Formula	Symmetry	System	Theory	Remark	Result	observed
(11-20)-oriented rhombohedral Li2HCl surface	R-3m, No. 166	d_slab = 11.6 Å	DFT (r2SCAN)	-	IP 5.7 eV	-
(100)-oriented tetragonal WMo2O6 surface	P4_2/mnm, No. 136	d_slab = 9.8 Å	hybrid DFT (HSE06)	-	work function φ 6.3 eV	-
orthorhombic AgHgSCl	Pmma, No. 51	-	DFT (r2SCAN)	-	directionally averaged hole effective mass (harmonic mean) 1.528 m0	-
rhombohedral Cd3HgZn3Te7	R3m, No. 160	vanadium-for-zinc substitution (site 1 of 3), 1/9 substitution	DFT-PBEsol	-	substitutional energy 1.6 eV	-
CuAl7	Fm-3m	-	HSEsol	doubtful: the k-mesh, or the interpolation on it, may be too coarse	mean density of states in a window of roughly ±0.4 eV centred on EF 0.296 states/eV per atom	-
Au6Ag2Zn3	C2/m	(100) surface, 9.2 Å film	r2SCAN+SOC	doubtful	mean density of states in a window of roughly ±0.2 eV centred on EF 0.330 states/eV per atom	-
(101)-oriented tetragonal MgTiAu4 surface	P4/mmm, No. 123	d_slab = 12.7 Å	HSE12	-	work function φ 4.5 eV	-
orthorhombic H2MnOCl2	Pnma, No. 62	phosphorus-for-oxygen substitution, doped with 25% phosphorus	PBEsol+SOC	doubtful: the moment doesn't fit the electron count, so bands are partly filled on this k-mesh	total magnetization of the cell 20.2 μB; largest single-site spin moment (m_max) 4.454 μB; largest orbital moment magnitude on any atom 0.001 μB	-
ScPt2Zn2Ga2	R-3m	(0001) surface, 6.9 Å film	r2SCAN+SOC	-	work function φ 4.2 eV	-
orthorhombic Ag2NiAu	Cmmm, No. 65	-	PBEsol+SOC	-	mean density of states in a window of roughly ±0.4 eV centred on EF 0.966 states/eV per atom	-
Zr2TiVTe8	C2/m	-	HSE06+D3(BJ)	-	net magnetization 0.1 μB per atom	-
SrMg2Rh	Cmcm	(001) surface, 16.0 Å film	SOGGA	-	mean density of states in a window of roughly ±0.2 eV centred on EF 0.494 states/eV per atom	-
Sc4HfRu	P4/mmm	Y substituting for Sc (13-fold site), 1 in 16	DFT-PBEsol	-	substitutional energy 0.5 eV	-
(11-20)-oriented trigonal W2RuNi2Si4 surface	P3m1, No. 156	d_slab = 7.8 Å	DFT-PBEsol	-	work function φ 4.7 eV	-
TiV2Mo	Fm-3m	(110) surface, 8.6 Å film	r2SCAN+SOC	doubtful: it includes the strain energy of another functional's geometry	γ_surf 2.4 J/m^2	-
monoclinic TiV2MoSi2	Pm, No. 6	-	PET-OMAD-S (machine-learned potential)	-	atomic volume 14 Å³/atom	-
chalcopyrite CuAlTe2	-	sodium-for-aluminum substitution, 1/8 substitution	hybrid DFT (HSE06)	-	computed max. energy gap near EF 1.842 eV; computed occupied-unoccupied gap 0.000 eV	undoped CuAlTe2 (I-42d): band gap = 2.06 eV (approximate)
orthorhombic PbSn3Te4	Cmmm, No. 65	chlorine-for-tellurium substitution (next to 2 Pb and 4 Sn), 1/16 substitution	SOGGA	-	substitutional energy -0.2 eV	-
triclinic TaNbSn2S4Se4	P-1, No. 2	-	r2SCAN+SOC	-	computed band gap 0.0 eV	-
orthorhombic Pd2Ge3	Pnma, No. 62	-	PET-OMAD-S (machine-learned potential)	-	atomic volume 17 Å³/atom	-
orthorhombic InPbClI2	Cmcm, No. 63	ultrathin sheet, 2-layer-thick film	r2SCAN+rVV10	-	electron affinity (EA) 3.2 eV	-
rhombohedral LuBi3O6	R-3, No. 148	cadmium-for-lutetium substitution (site 1 of 2), 1/4 substitution	r2SCAN-L	-	total magnetization of the cell 1 μB; largest single-site spin moment (m_max) 0.044 μB	-
rhombohedral Zr2GaC	R3m, No. 160	lithium-for-gallium substitution, 1/7 substitution	vdW-DF2	doubtful: it includes the strain energy of another functional's geometry	substitutional energy 1.4 eV	-
tetragonal Ni2B	I4/mcm, No. 140	sodium-for-nickel substitution, 1/16 substitution	HSE03	-	mean density of states in a window of roughly ±0.4 eV centred on EF 0.393 states/eV per atom	-
HfSn2S2Se4	-	ultrathin sheet	r2SCAN+D3(BJ)	-	IP 6.2 eV	-
tetragonal Ga4SnSb2Te	I-42m, No. 121	chlorine-for-tellurium substitution, 1/4 substitution	hybrid DFT (HSE06)	-	computed max. energy gap near EF 0.521 eV; computed occupied-unoccupied gap 0.000 eV	-
cubic TaCo2	Fd-3m, No. 227	rhenium-for-tantalum substitution, 1/8 substitution	DFT-PBEsol	doubtful	total magnetization of the cell 4.575 μB	-
rhombohedral PbCd5Se6	R3, No. 146	arsenic-for-selenium substitution (site 2 of 4), 1/24 substitution	DFT (r2SCAN)	-	unit-cell parameter a 7.687 angstrom; cell length c 21.25 angstrom; doped-site bond distance d_avg, averaged over the 4 nearest neighbours 2.593 angstrom; change in average atomic volume -0.462 %	-
(010)-oriented monoclinic Zr2CoS4 surface	Cm, No. 8	d_slab = 7.2 Å	DFT-PBEsol	-	γ_surf 1.0 J/m^2	-
(100)-oriented tetragonal Pt8In surface	I4/mmm, No. 139	d_slab = 8.4 Å	DFT (r2SCAN)	-	mean density of states in a window of roughly ±0.2 eV centred on EF 1.167 states/eV per atom	-
CoRu3Cu2Al6	I4mm	-	DFT (r2SCAN)	doubtful	mixing energy relative to Ru2CuAl3 and Co2CuAl3 in the P4/mmm structure 9.759 meV/atom	-
orthorhombic CaCuSn	Pnma, No. 62	neutral tin-on-calcium antisite defect, relative to the pure elements, supercell of 24 atoms	hybrid DFT (HSE06)	doubtful: it includes the strain energy of another functional's geometry	E_form 2.0 eV	-